First-principles data

Crystal	Space group	System	Theory	Remark	Result
tungsten monocarbide	P-6m2	point defect P<sub>i</sub>, P takes a site of C and pushes that atom out, under 1 bar of P2, if no compound forms	PBEsol on rescaled r2SCAN geometries	not checked against measurements; the small cell strains the interstitial, raising its energy	log10 of the solubility in P atoms per host atom (100 °C) -69.1; log10 of the solubility in P atoms per host atom (400 °C) -40.4; log10 of the solubility in P atoms per host atom (800 °C) -27.1
monoclinic hafnium(IV) oxide	-	Nb<sub>Hf</sub>–La<sub>Hf</sub> pair, in its lowest form at each charge	DFT-HSE06	not checked against measurements	change in formation energy at a hydrostatic volume change of -1.5% (charge 0) 190 meV; change in formation energy at a hydrostatic volume change of +1.5% (charge 0) -214 meV; change in formation energy at -2% biaxial strain in the (001) plane (charge 0) 297 meV; change in formation energy at +2% biaxial strain in the (001) plane (charge 0) -358 meV; change in formation energy at -1% strain under uniaxial stress along [100] (charge 0) 55 meV; change in formation energy at +1% strain under uniaxial stress along [100] (charge 0) -64 meV